[mBJ] HfSiC₂ (No. 186), (0001) in-plane biaxial strain of -0.8% (remark: doubtful): hole effective mass mh* harmonically averaged over directions = 1.189 m0